Task: estimate the HSE06@PBE result for MgAl2ZrO6 [P4/mmm].
Answer: theoretical lowest direct band-gap energy E<sub>dir</sub> 4.685 eV